gaseous triethylborane (BEt3), C atom (bonded to 3 H and C; one of 3 alike), isolated molecule
functional: r2SCAN ΔSCF on r2SCAN+rVV10 geometries
C 1s BE (vs. E<sub>vac</sub>, one-point calibration to experiment): 290.32 eV
XPS chemical shift of C 1s vs. C bonded to 4 H in CH<sub>4</sub>(g): -0.52 eV
initial-state C 1s chemical shift referenced to C bonded to 4 H atoms in the free CH<sub>4</sub> molecule: 0.12 eV
final-state component ΔE<sub>final</sub> of the C 1s shift from C bonded to 4 H in CH<sub>4</sub> gas: -0.64 eV

dried a-SiO<sub>2</sub> slab with a free OH coverage of 1.4 nm⁻² and strained Si exposed at the surface, Si atom (in H5Si2; bonded to 2 H and Si, and to O of the surface) of reacted Si2H6 (split into H5Si2 (on O) and H (on Si)), surface coverage 0.69 nm⁻²
functional: PBEsol ΔSCF on r2SCAN+rVV10 geometries
remark: its lab check passed, but had no case like this; one small patch, and a learned potential made the glass; the surface is metastable, as it has a lower form; other products may be lower
E<sub>B</sub>(Si 2p3/2) (adsorbate-free surface E<sub>vac</sub> = 0, calibrated to one experimental line): 106.63 eV
ΔBE(Si 2p3/2) vs. the substrate peak: -1.94 eV

amorphous Si3N4 with 4.3 NH2 and 4.3 NH per nm², tricarbonyl(trimethylenemethane)ruthenium adsorbed on a full inhibitor layer of acetic acid (bound by AcOH + NH2* → C2H3O2* + NH3; 4.3 per nm²), 1.16 nm² cell, gas at 10 Pa
functional: transition-state theory on ωB97M-V//r2SCAN+rVV10
remark: not checked against measurements; one patch of a glass that a learned potential made; the slab has a lower form; with estimated vibrations
log10 of the equilibrium fractional coverage by the intact molecule at 250 °C, ignoring reactions: -7.5

gas-phase reaction ScI → Sc + I
functional: r2SCAN-D4//PBE0-D3(BJ)
remark: not checked against measurements; a ground state's spin is unsure
bond dissociation enthalpy, ΔH_298: 329.6 kJ/mol